According to r2SCAN, Nb$_{4}$AuB$_{2}$S (space group P$\bar{6}$m2, #187) has a unscreened plasma energy of free electrons of 3.88 eV, a least unscreened plasma energy over polarisations of 3.47 eV, a lowest plasmon of 11.36 eV, a plasmonic quality −ε1/ε2 at 633 nm of 0.07, a sunlight absorbed by an opaque piece of 44 % and a daylight through a 10 nm film of 31 %.
According to r2SCAN, HfZrNiCu (space group Amm2, #38) has a magnetisation of 0.079 T and a spin polarisation at Fermi level of 26 %.
According to r2SCAN+rVV10, ordered CdSe$_{0.8}$S$_{0.2}$ (space group P3m1, #156) has a mean electron mass of 0.12 electron masses.
According to r2SCAN, Ru$_{2}$NbGe (space group I4/mmm, #139) has a quadrupole coupling size (Nb) of 13.1 MHz, a highest NQR line (Nb) of 2.18 MHz, a field gradient Vzz (Ge) of 1.48 ×10²¹ V/m², a field gradient's asymmetry (Ge) of 0.00, a quadrupole coupling size (Ge) of 7.02 MHz and a highest NQR line (Ge) of 1.17 MHz.